Relaxed structures from a DFT study of SiH3Cl adsorbed on Si-terminated CoSi2(111) precovered with 2.7 Me-amd per nm²

They can include metastable forms and reference structures, such as a clean host or a free molecule. Learned potentials proposed many of the starting structures, and made any amorphous part.

A slab (C16ClCo48H39N8Si97), relaxed in rev-vdW-DF2 with the first 72 atoms held:
209
Lattice="13.1029 0 0 -6.5515 11.3475 0 0 0 30" pbc="T T F"
Si 4.368 0 6
Si 10.919 0 6
Si 1.092 1.891 6
Si 7.643 1.891 6
Si -2.184 3.783 6
Si 4.368 3.783 6
Si 1.092 5.674 6
Si 7.643 5.674 6
Si -2.184 7.565 6
Si 4.368 7.565 6
Si -5.46 9.456 6
Si 1.092 9.456 6
Co 2.184 0 6.772
Co 8.735 0 6.772
Co -1.092 1.891 6.772
Co 5.46 1.891 6.772
Co 2.184 3.783 6.772
Co 8.735 3.783 6.772
Co -1.092 5.674 6.772
Co 5.459 5.674 6.772
Co -4.368 7.565 6.772
Co 2.184 7.565 6.772
Co -1.092 9.456 6.772
Co 5.459 9.456 6.772
Si 0 0 7.544
Si 6.551 0 7.544
Si 3.276 1.891 7.544
Si 9.827 1.891 7.544
Si 0 3.783 7.544
Si 6.551 3.783 7.544
Si -3.276 5.674 7.544
Si 3.276 5.674 7.544
Si 0 7.565 7.544
Si 6.551 7.565 7.544
Si -3.276 9.456 7.544
Si 3.276 9.456 7.544
Si 2.184 0 9.088
Si 8.735 0 9.088
Si -1.092 1.891 9.088
Si 5.46 1.891 9.088
Si 2.184 3.783 9.088
Si 8.735 3.783 9.088
Si -1.092 5.674 9.088
Si 5.459 5.674 9.088
Si -4.368 7.565 9.088
Si 2.184 7.565 9.088
Si -1.092 9.456 9.088
Si 5.459 9.456 9.088
Co 0 0 9.861
Co 6.551 0 9.861
Co 3.276 1.891 9.861
Co 9.827 1.891 9.861
Co 0 3.783 9.861
Co 6.551 3.783 9.861
Co -3.276 5.674 9.861
Co 3.276 5.674 9.861
Co 0 7.565 9.861
Co 6.551 7.565 9.861
Co -3.276 9.456 9.861
Co 3.276 9.456 9.861
Si 4.368 0 10.633
Si 10.919 0 10.633
Si 1.092 1.891 10.633
Si 7.643 1.891 10.633
Si -2.184 3.783 10.633
Si 4.368 3.783 10.633
Si 1.092 5.674 10.633
Si 7.643 5.674 10.633
Si -2.184 7.565 10.633
Si 4.368 7.565 10.633
Si -5.46 9.456 10.633
Si 1.092 9.456 10.633
Si 13.071 0 12.171
Si 3.29 1.914 12.175
Si 9.842 1.91 12.179
Si 0.006 3.782 12.172
Si 6.566 3.756 12.175
Si 3.261 5.679 12.171
Si 9.814 5.683 12.178
Si 0.01 7.589 12.178
Si 6.555 7.582 12.172
Si 3.277 9.435 12.177
Si -3.255 9.451 12.173
Si -0.013 11.341 12.175
Co 4.351 0.014 12.944
Co 1.095 1.874 12.912
Co -2.162 3.816 12.947
Co 7.605 5.67 12.935
Co -5.446 9.488 12.932
Co 10.877 0 12.964
Co 7.667 1.852 12.951
Co 4.398 3.813 12.957
Co 1.065 5.678 12.958
Co 4.385 7.542 12.972
Co -2.166 7.551 12.971
Co 1.096 9.48 12.984
Si 2.187 3.782 13.634
Si -4.372 7.573 13.636
Si 2.19 0.012 13.734
Si -1.089 1.886 13.675
Si 5.464 1.895 13.692
Si 8.736 3.781 13.662
Si 2.185 7.566 13.656
Si -1.101 9.468 13.699
Si 5.464 9.457 13.657
Si -1.084 5.689 13.794
Si 5.456 5.681 13.793
Si 2.176 11.329 13.81
Si 4.332 0.019 15.239
Si 7.667 1.819 15.242
Si 1.089 1.855 15.185
Si -2.146 3.82 15.226
Si 7.596 5.67 15.218
Si -5.407 9.495 15.217
Si 4.383 3.849 15.262
Si 1.043 5.701 15.284
Si -2.123 7.537 15.3
Si 4.386 7.514 15.301
Si 1.098 9.494 15.324
Si 4.295 11.298 15.263
Co 2.157 3.785 15.891
Co -4.338 7.545 15.896
Co 2.187 7.561 15.914
Co 5.492 9.436 15.932
Co 12.011 1.84 15.983
Co 5.471 1.917 15.997
Co 8.748 3.771 15.952
Co -1.112 9.478 15.983
Co 2.187 0.054 16.142
Co -1.089 5.652 16.341
Co 5.484 5.677 16.337
Co 8.727 0.002 16.362
Si 9.889 1.962 16.533
Si 0.045 3.68 16.538
Si 3.316 1.989 16.557
Si 6.624 3.704 16.566
Si 9.727 5.674 16.562
Si 6.643 7.657 16.581
Si 6.484 11.297 16.64
Si 6.422 0.008 16.689
Si 3.218 5.653 16.71
Si 0.029 7.62 16.739
Si 3.312 9.39 16.697
Si -3.291 9.457 16.667
N 1.307 0.021 18.059
H 1.094 2.11 18.249
H 10.899 3.705 18.318
N 8.92 0.198 18.38
N 5.617 5.446 18.354
N -1.216 5.557 18.367
H 7.686 5.809 18.362
N -3.972 9.434 18.431
H 7.716 1.918 18.47
N 3.326 5.321 18.514
H 4.429 7.698 18.541
N 3.503 9.549 18.506
H 1.262 5.196 18.614
N -0.111 7.565 18.568
H 0.758 9.448 18.668
H 3.892 0.44 18.774
H -2.727 7.813 18.781
C -4.888 10.279 18.848
C 1.077 1.227 18.9
C 8.447 1.387 19.093
C -1.831 4.423 19.056
C 4.535 5.242 19.098
C 6.893 5.53 19.068
C -0.728 6.517 19.145
C 3.053 10.668 19.104
C 4.16 8.489 19.25
H 9.275 2.091 19.306
C 2.119 5.106 19.29
C -3.508 8.366 19.315
H 0.094 1.202 19.399
C 0.404 8.671 19.358
H 5.341 2.352 19.493
H 7.186 4.565 19.523
H -4.314 7.658 19.561
Si 4.931 0.943 19.696
H 1.873 1.326 19.654
H -1.103 3.892 19.699
H 2.084 4.093 19.73
H -2.687 4.735 19.684
H 5.094 8.828 19.727
H 6.081 0.026 19.866
H 6.855 6.297 19.865
H 7.963 1.13 20.049
H 3.496 8.057 20.021
H 1.248 8.362 20.001
H -0.379 9.124 19.988
H 2.017 5.85 20.1
H -3.095 8.791 20.246
C -5.517 10.103 20.201
H 6.633 10.64 20.26
H 7.405 9.038 20.401
C 4.604 4.981 20.581
C -0.85 6.43 20.645
C 3.32 10.903 20.568
H 10.297 0.559 20.723
H 3.861 4.23 20.882
H 5.588 4.62 20.891
H -1.908 6.384 20.947
H -0.378 5.508 21.018
H 4.014 10.165 20.981
H -4.857 10.486 20.998
H 4.384 5.903 21.146
H -0.386 7.282 21.149
H 2.387 10.857 21.154
Cl 3.989 0.935 21.618

A slab (C16ClCo48H39N8Si97), relaxed in rev-vdW-DF2 with the first 72 atoms held:
209
Lattice="13.1029 0 0 -6.5515 11.3475 0 0 0 30" pbc="T T F"
Si 4.368 0 6
Si 10.919 0 6
Si 1.092 1.891 6
Si 7.643 1.891 6
Si -2.184 3.783 6
Si 4.368 3.783 6
Si 1.092 5.674 6
Si 7.643 5.674 6
Si -2.184 7.565 6
Si 4.368 7.565 6
Si -5.46 9.456 6
Si 1.092 9.456 6
Co 2.184 0 6.772
Co 8.735 0 6.772
Co -1.092 1.891 6.772
Co 5.46 1.891 6.772
Co 2.184 3.783 6.772
Co 8.735 3.783 6.772
Co -1.092 5.674 6.772
Co 5.459 5.674 6.772
Co -4.368 7.565 6.772
Co 2.184 7.565 6.772
Co -1.092 9.456 6.772
Co 5.459 9.456 6.772
Si 0 0 7.544
Si 6.551 0 7.544
Si 3.276 1.891 7.544
Si 9.827 1.891 7.544
Si 0 3.783 7.544
Si 6.551 3.783 7.544
Si -3.276 5.674 7.544
Si 3.276 5.674 7.544
Si 0 7.565 7.544
Si 6.551 7.565 7.544
Si -3.276 9.456 7.544
Si 3.276 9.456 7.544
Si 2.184 0 9.088
Si 8.735 0 9.088
Si -1.092 1.891 9.088
Si 5.46 1.891 9.088
Si 2.184 3.783 9.088
Si 8.735 3.783 9.088
Si -1.092 5.674 9.088
Si 5.459 5.674 9.088
Si -4.368 7.565 9.088
Si 2.184 7.565 9.088
Si -1.092 9.456 9.088
Si 5.459 9.456 9.088
Co 0 0 9.861
Co 6.551 0 9.861
Co 3.276 1.891 9.861
Co 9.827 1.891 9.861
Co 0 3.783 9.861
Co 6.551 3.783 9.861
Co -3.276 5.674 9.861
Co 3.276 5.674 9.861
Co 0 7.565 9.861
Co 6.551 7.565 9.861
Co -3.276 9.456 9.861
Co 3.276 9.456 9.861
Si 4.368 0 10.633
Si 10.919 0 10.633
Si 1.092 1.891 10.633
Si 7.643 1.891 10.633
Si -2.184 3.783 10.633
Si 4.368 3.783 10.633
Si 1.092 5.674 10.633
Si 7.643 5.674 10.633
Si -2.184 7.565 10.633
Si 4.368 7.565 10.633
Si -5.46 9.456 10.633
Si 1.092 9.456 10.633
Si 3.262 1.889 12.172
Si 9.806 1.883 12.175
Si 0.021 3.8 12.178
Si 6.557 3.803 12.177
Si -3.265 5.658 12.169
Si 3.285 5.662 12.178
Si -0.014 7.567 12.177
Si 6.531 7.58 12.17
Si -3.26 9.48 12.175
Si 3.278 9.466 12.173
Si -6.538 11.327 12.18
Si 0.012 11.335 12.175
Co 10.929 0.007 12.942
Co 1.075 1.888 12.936
Co -2.161 3.757 12.935
Co 4.372 3.752 12.946
Co 7.663 5.715 12.944
Co -2.213 7.561 12.933
Co 4.382 0.038 12.961
Co 7.611 1.899 12.967
Co 1.112 5.706 12.959
Co 4.338 7.567 12.967
Co -5.43 9.434 12.96
Co 1.103 9.433 12.963
Si 8.74 3.789 13.636
Si 5.462 5.674 13.642
Si 2.187 0.002 13.698
Si 8.737 0.004 13.665
Si 12.012 1.873 13.747
Si 2.175 3.777 13.698
Si -1.095 5.671 13.671
Si -1.094 9.46 13.65
Si 5.468 9.455 13.667
Si 5.462 1.898 13.794
Si -4.36 7.573 13.776
Si 2.185 7.58 13.808
Si 1.05 1.881 15.217
Si 4.358 3.747 15.232
Si 10.937 3.71 15.214
Si 1.112 5.727 15.246
Si 7.64 5.76 15.241
Si -2.214 7.557 15.216
Si 10.932 0.001 15.257
Si 4.426 0.053 15.267
Si 7.577 1.883 15.295
Si 4.299 7.589 15.295
Si 1.145 9.444 15.293
Si 7.673 9.399 15.267
Co 8.735 0.025 15.932
Co 8.701 3.8 15.898
Co 5.42 5.688 15.905
Co -1.067 9.446 15.916
Co 5.468 9.428 15.936
Co 2.133 3.78 16.017
Co -1.103 5.649 15.974
Co -4.348 11.342 16.005
Co 12.023 1.845 16.152
Co 5.44 1.933 16.331
Co -4.317 7.572 16.31
Co 2.172 7.578 16.37
Si 9.862 5.561 16.528
Si 3.168 1.894 16.588
Si 9.794 1.901 16.642
Si 6.591 3.912 16.555
Si 3.309 5.591 16.582
Si -0.111 7.558 16.568
Si -3.194 9.544 16.574
Si 6.579 11.235 16.594
Si -0.024 3.835 16.667
Si 6.522 7.547 16.717
Si 3.314 9.537 16.739
Si 0.012 11.309 16.733
N -0.743 2.609 18.053
H 1.21 1.875 18.269
H 4.336 3.904 18.335
N -4.131 7.357 18.331
N 5.311 2.041 18.36
N 10.052 2.506 18.412
H 1.061 5.685 18.374
N 2.132 7.493 18.4
H -2.073 7.78 18.382
N 6.679 7.258 18.521
H 4.619 7.14 18.643
N 3.313 9.458 18.57
H 4.422 11.211 18.602
N -0.215 11.338 18.555
H 0.46 9.384 18.662
H 8.039 2.15 18.776
C 11.237 2.894 18.827
C 0.357 2.117 18.913
C -2.842 7.334 19.027
C 5.775 1.069 19.134
C 4.768 3.204 19.059
C 1.467 6.396 19.104
C 7.896 7.159 19.083
C 2.697 8.42 19.166
H -2.776 10.072 19.206
H -5.281 10.187 19.213
C 8.87 2.683 19.257
H 8.585 3.744 19.338
H -2.512 6.304 19.251
C 5.48 7.054 19.313
C 3.978 10.509 19.323
H 0.037 1.207 19.449
C 0.183 10.191 19.351
H 2.675 0.884 19.526
H 0.696 2.874 19.641
H 5.557 3.744 19.617
H 0.625 6.758 19.726
Si -3.995 10.763 19.679
H 3.972 2.922 19.772
H 2.167 5.84 19.756
H 5.44 6.043 19.756
H -2.872 7.907 19.968
H -0.646 9.821 19.979
H 4.797 10.117 19.952
H 1.046 10.422 19.996
H 3.272 11.075 19.959
C -1.7 3.616 20.134
H -0.835 4.291 20.086
H 5.394 7.803 20.119
H 9.043 2.26 20.261
H 10.509 4.211 20.364
C 5.728 1.187 20.636
C 8.013 6.839 20.552
H 8.885 6.202 20.747
C 2.652 8.313 20.668
H 7.121 6.324 20.923
H 4.692 1.238 21.003
H 6.223 2.117 20.958
H -1.54 2.918 20.973
H 3.134 7.383 21.006
H 1.611 8.272 21.024
H 6.219 0.347 21.135
H 8.141 7.759 21.146
H 3.15 9.154 21.158
Cl -4.002 10.447 21.794

A slab (C16ClCo48H39N8Si97), relaxed in rev-vdW-DF2 with the first 72 atoms held:
209
Lattice="13.1029 0 0 -6.5515 11.3475 0 0 0 30" pbc="T T F"
Si 4.368 0 6
Si 10.919 0 6
Si 1.092 1.891 6
Si 7.643 1.891 6
Si -2.184 3.783 6
Si 4.368 3.783 6
Si 1.092 5.674 6
Si 7.643 5.674 6
Si -2.184 7.565 6
Si 4.368 7.565 6
Si -5.46 9.456 6
Si 1.092 9.456 6
Co 2.184 0 6.772
Co 8.735 0 6.772
Co -1.092 1.891 6.772
Co 5.46 1.891 6.772
Co 2.184 3.783 6.772
Co 8.735 3.783 6.772
Co -1.092 5.674 6.772
Co 5.459 5.674 6.772
Co -4.368 7.565 6.772
Co 2.184 7.565 6.772
Co -1.092 9.456 6.772
Co 5.459 9.456 6.772
Si 0 0 7.544
Si 6.551 0 7.544
Si 3.276 1.891 7.544
Si 9.827 1.891 7.544
Si 0 3.783 7.544
Si 6.551 3.783 7.544
Si -3.276 5.674 7.544
Si 3.276 5.674 7.544
Si 0 7.565 7.544
Si 6.551 7.565 7.544
Si -3.276 9.456 7.544
Si 3.276 9.456 7.544
Si 2.184 0 9.088
Si 8.735 0 9.088
Si -1.092 1.891 9.088
Si 5.46 1.891 9.088
Si 2.184 3.783 9.088
Si 8.735 3.783 9.088
Si -1.092 5.674 9.088
Si 5.459 5.674 9.088
Si -4.368 7.565 9.088
Si 2.184 7.565 9.088
Si -1.092 9.456 9.088
Si 5.459 9.456 9.088
Co 0 0 9.861
Co 6.551 0 9.861
Co 3.276 1.891 9.861
Co 9.827 1.891 9.861
Co 0 3.783 9.861
Co 6.551 3.783 9.861
Co -3.276 5.674 9.861
Co 3.276 5.674 9.861
Co 0 7.565 9.861
Co 6.551 7.565 9.861
Co -3.276 9.456 9.861
Co 3.276 9.456 9.861
Si 4.368 0 10.633
Si 10.919 0 10.633
Si 1.092 1.891 10.633
Si 7.643 1.891 10.633
Si -2.184 3.783 10.633
Si 4.368 3.783 10.633
Si 1.092 5.674 10.633
Si 7.643 5.674 10.633
Si -2.184 7.565 10.633
Si 4.368 7.565 10.633
Si -5.46 9.456 10.633
Si 1.092 9.456 10.633
Si 3.262 1.888 12.172
Si 9.806 1.882 12.175
Si 0.021 3.799 12.178
Si 6.557 3.802 12.177
Si -3.265 5.657 12.169
Si 3.285 5.662 12.178
Si -0.014 7.566 12.177
Si 6.531 7.579 12.17
Si -3.26 9.479 12.175
Si 3.278 9.465 12.173
Si -6.538 11.326 12.18
Si 0.012 11.334 12.175
Co 10.929 0.006 12.942
Co 1.075 1.888 12.936
Co -2.161 3.756 12.935
Co 4.372 3.751 12.946
Co 7.663 5.714 12.944
Co -2.213 7.56 12.933
Co 4.383 0.037 12.961
Co 7.611 1.898 12.967
Co 1.112 5.705 12.959
Co 4.338 7.566 12.968
Co -5.43 9.434 12.96
Co 1.103 9.432 12.963
Si 8.74 3.789 13.636
Si 5.462 5.673 13.642
Si 2.187 0.001 13.698
Si 8.737 0.003 13.665
Si 12.012 1.872 13.747
Si 2.175 3.776 13.698
Si -1.095 5.67 13.671
Si -1.094 9.459 13.65
Si 5.468 9.454 13.667
Si 5.462 1.897 13.794
Si -4.36 7.572 13.776
Si 2.185 7.579 13.808
Si 1.05 1.879 15.217
Si 4.358 3.745 15.232
Si 10.937 3.708 15.214
Si 1.113 5.726 15.246
Si 7.64 5.759 15.24
Si -2.214 7.556 15.215
Si 10.932 -0.001 15.257
Si 4.426 0.052 15.267
Si 7.577 1.881 15.296
Si 4.299 7.587 15.295
Si 1.145 9.442 15.293
Si 7.674 9.398 15.267
Co 8.735 0.023 15.932
Co 8.702 3.799 15.898
Co 5.42 5.687 15.905
Co -1.067 9.444 15.915
Co 5.469 9.427 15.937
Co 2.133 3.778 16.018
Co -1.103 5.647 15.974
Co -4.348 11.341 16.005
Co 12.023 1.843 16.152
Co 5.44 1.931 16.332
Co -4.317 7.571 16.308
Co 2.172 7.577 16.37
Si 9.862 5.56 16.527
Si 3.169 1.893 16.588
Si 9.794 1.9 16.642
Si 6.591 3.91 16.556
Si 3.309 5.589 16.583
Si -0.11 7.556 16.567
Si -3.194 9.543 16.575
Si 6.579 11.234 16.593
Si -0.024 3.834 16.667
Si 6.523 7.545 16.716
Si 3.315 9.535 16.739
Si 0.012 11.308 16.733
N -0.743 2.606 18.054
H 1.209 1.872 18.268
H 4.344 3.905 18.336
N -4.129 7.349 18.329
N 5.308 2.036 18.361
N 10.051 2.502 18.412
H 1.06 5.684 18.374
N 2.133 7.49 18.401
H -2.073 7.78 18.382
N 6.681 7.252 18.52
H 4.621 7.146 18.646
N 3.314 9.455 18.57
H 4.422 11.208 18.603
N -0.218 11.333 18.554
H 0.468 9.383 18.658
H 8.039 2.144 18.775
C 11.236 2.889 18.828
C 0.357 2.114 18.912
C -2.84 7.328 19.026
C 5.769 1.061 19.133
C 4.764 3.198 19.061
C 1.467 6.394 19.104
C 7.898 7.146 19.08
H -2.504 6.299 19.245
C 2.699 8.417 19.166
H -2.783 10.064 19.214
H -5.289 10.176 19.206
C 8.869 2.677 19.257
H 8.583 3.738 19.339
C 5.483 7.048 19.313
C 0.183 10.186 19.348
C 3.98 10.506 19.324
H 0.037 1.203 19.449
H 2.664 0.874 19.53
H 0.696 2.87 19.64
H 5.549 3.729 19.632
H 5.438 6.034 19.747
H 0.626 6.756 19.727
Si -4.007 10.752 19.68
H 3.957 2.916 19.761
H 2.168 5.836 19.755
H -2.873 7.897 19.97
H -0.648 9.808 19.97
H 4.8 10.113 19.951
H 1.04 10.42 20
H 3.275 11.07 19.962
C -1.701 3.608 20.137
H -0.837 4.284 20.09
H 5.404 7.79 20.126
H 9.042 2.253 20.26
H 10.508 4.2 20.37
C 8.011 6.813 20.547
C 5.713 1.175 20.636
H 8.901 6.203 20.744
C 2.655 8.308 20.668
H 7.132 6.265 20.901
H 4.675 1.246 20.995
H 6.225 2.093 20.965
H -1.538 2.907 20.974
H 3.136 7.377 21.005
H 1.614 8.27 21.025
H 6.183 0.323 21.135
H 8.102 7.731 21.153
H 3.156 9.149 21.158
Cl -4.027 10.433 21.795

A slab (C16ClCo48H39N8Si97), relaxed in rev-vdW-DF2 with the first 72 atoms held:
209
Lattice="13.1029 0 0 -6.5515 11.3475 0 0 0 30" pbc="T T F"
Si 4.368 0 6
Si 10.919 0 6
Si 1.092 1.891 6
Si 7.643 1.891 6
Si -2.184 3.783 6
Si 4.368 3.783 6
Si 1.092 5.674 6
Si 7.643 5.674 6
Si -2.184 7.565 6
Si 4.368 7.565 6
Si -5.46 9.456 6
Si 1.092 9.456 6
Co 2.184 0 6.772
Co 8.735 0 6.772
Co -1.092 1.891 6.772
Co 5.46 1.891 6.772
Co 2.184 3.783 6.772
Co 8.735 3.783 6.772
Co -1.092 5.674 6.772
Co 5.459 5.674 6.772
Co -4.368 7.565 6.772
Co 2.184 7.565 6.772
Co -1.092 9.456 6.772
Co 5.459 9.456 6.772
Si 0 0 7.544
Si 6.551 0 7.544
Si 3.276 1.891 7.544
Si 9.827 1.891 7.544
Si 0 3.783 7.544
Si 6.551 3.783 7.544
Si -3.276 5.674 7.544
Si 3.276 5.674 7.544
Si 0 7.565 7.544
Si 6.551 7.565 7.544
Si -3.276 9.456 7.544
Si 3.276 9.456 7.544
Si 2.184 0 9.088
Si 8.735 0 9.088
Si -1.092 1.891 9.088
Si 5.46 1.891 9.088
Si 2.184 3.783 9.088
Si 8.735 3.783 9.088
Si -1.092 5.674 9.088
Si 5.459 5.674 9.088
Si -4.368 7.565 9.088
Si 2.184 7.565 9.088
Si -1.092 9.456 9.088
Si 5.459 9.456 9.088
Co 0 0 9.861
Co 6.551 0 9.861
Co 3.276 1.891 9.861
Co 9.827 1.891 9.861
Co 0 3.783 9.861
Co 6.551 3.783 9.861
Co -3.276 5.674 9.861
Co 3.276 5.674 9.861
Co 0 7.565 9.861
Co 6.551 7.565 9.861
Co -3.276 9.456 9.861
Co 3.276 9.456 9.861
Si 4.368 0 10.633
Si 10.919 0 10.633
Si 1.092 1.891 10.633
Si 7.643 1.891 10.633
Si -2.184 3.783 10.633
Si 4.368 3.783 10.633
Si 1.092 5.674 10.633
Si 7.643 5.674 10.633
Si -2.184 7.565 10.633
Si 4.368 7.565 10.633
Si -5.46 9.456 10.633
Si 1.092 9.456 10.633
Si 0.019 0.015 12.178
Si 6.561 0.008 12.177
Si 3.299 1.881 12.171
Si 9.824 1.881 12.176
Si -0.018 3.786 12.169
Si 6.525 3.784 12.183
Si -3.272 5.701 12.181
Si 3.283 5.687 12.172
Si 0.01 7.55 12.181
Si 6.556 7.552 12.175
Si -3.274 9.458 12.176
Si 3.257 9.46 12.179
Co 1.118 1.93 12.948
Co 7.643 1.904 12.943
Co 10.886 3.795 12.94
Co 1.104 5.642 12.946
Co 7.644 5.659 12.943
Co 4.383 7.584 12.946
Co 7.636 9.444 12.924
Co 4.383 11.337 12.935
Co 4.334 3.794 12.964
Co -2.166 7.596 12.965
Co 1.066 9.456 12.967
Co -2.162 11.324 12.971
Si 2.184 0.001 13.639
Si -1.09 1.899 13.635
Si 8.743 0.006 13.683
Si 5.456 1.898 13.675
Si -1.092 5.672 13.684
Si 5.454 5.677 13.705
Si 2.188 7.563 13.658
Si 8.733 7.555 13.704
Si 5.469 9.465 13.739
Si 2.19 3.787 13.789
Si 8.716 3.775 13.755
Si -1.08 9.461 13.813
Si 10.846 3.775 15.223
Si 1.112 5.633 15.234
Si 7.65 5.627 15.227
Si 4.386 7.621 15.233
Si 7.632 9.421 15.203
Si 4.399 11.321 15.245
Si 1.159 1.928 15.252
Si 7.649 1.899 15.262
Si 4.315 3.778 15.273
Si -2.158 7.602 15.254
Si 1.054 9.497 15.297
Si -2.131 11.298 15.297
Co -1.067 1.892 15.898
Co 5.445 1.873 15.947
Co 2.166 7.582 15.925
Co -4.34 11.318 15.899
Co 8.77 0.009 15.963
Co -1.106 5.66 15.991
Co 5.448 5.691 16.018
Co 8.732 7.516 16.029
Co 5.504 9.482 16.135
Co 8.684 3.772 16.157
Co 2.185 3.807 16.333
Co -1.082 9.448 16.376
Si 0.065 0.089 16.544
Si 6.433 3.749 16.62
Si -0.111 3.765 16.556
Si 3.319 5.789 16.61
Si 0.056 7.469 16.573
Si -3.372 9.438 16.573
Si 3.292 1.833 16.712
Si 9.855 1.871 16.657
Si -3.227 5.687 16.674
Si 6.571 7.506 16.66
Si 3.281 9.478 16.678
Si 6.611 0.063 16.75
N 5.904 8.703 18.028
N 9.161 4.46 18.059
N 1.954 3.826 18.345
H 1.103 5.748 18.349
H 7.536 5.777 18.278
H -5.263 9.491 18.304
N 10.232 2.412 18.429
H -2.217 7.561 18.384
N 3.603 8.843 18.442
N -1.086 9.33 18.409
N 2.989 1.777 18.523
H 7.491 1.849 18.643
H -2.727 11.229 18.599
N 0.041 11.326 18.584
H 10.896 0.481 18.822
C 9.979 3.637 18.835
C 4.777 8.374 18.796
H 1.576 9.085 18.817
C 8.181 5.162 18.919
C 6.949 9.273 18.908
C 2.309 2.787 19.092
C 1.353 4.95 19.059
C -1.717 8.213 19.111
C -0.512 10.252 19.175
C 3.348 0.592 19.284
C 7.229 1.042 19.344
C 10.987 1.483 19.271
H 12.057 1.741 19.294
C 2.452 8.665 19.325
H 7.558 4.424 19.448
H 6.585 10.213 19.362
H 2.249 7.605 19.532
H 0.42 4.671 19.581
H 2.462 0.088 19.709
H 8.668 5.827 19.652
H -0.976 7.597 19.658
H 7.246 8.57 19.706
H 8.156 0.703 19.84
H 2.054 5.367 19.809
H -2.482 8.56 19.831
H 5.239 3.963 19.928
H 4.171 6.68 19.93
H 5.915 7.023 20.024
C 4.921 7.485 19.997
H 4.057 0.828 20.096
H 6.549 1.465 20.104
C 10.542 4.159 20.127
H -2.425 5.247 20.065
H 10.578 1.462 20.295
H -1.586 3.699 20.334
H 2.623 9.197 20.278
C 1.904 2.704 20.544
H 0.812 2.553 20.613
C -0.479 10.103 20.675
H 4.753 8.02 20.947
H 9.879 3.945 20.982
H -0.077 9.119 20.959
H 2.389 1.876 21.067
H 2.121 3.636 21.084
H -1.495 10.161 21.097
H 0.133 10.875 21.152
Si 5.126 3.883 21.411
H 4.829 2.498 21.866
H 4.097 4.823 21.935
Cl 6.935 4.428 22.28
